Calculated properties

CH₃CH(CH₃)CH₃ on Al-terminated Al₃Ta(110) by RPBE//rev-vdW-DF2 (remark: the same calculation in rev-vdW-DF2 missed its lab check) -> adsorption energy ΔE_ads (exothermic negative) 0.16 eV, reaction energy of formation from gaseous CH₄ and gaseous H₂ 2.53 eV
layered hexagonal (held flat) GaN with Lu on 16.7% of the cation sites, clamped to the wurtzite phase's (0001) plane at +2% biaxial strain, one quasi-random Ga40Lu8N48 cell by DFT-PBEsol (remark: not checked against measurements) -> a-axis lattice constant 3.334 Å, c lattice parameter 4.850 Å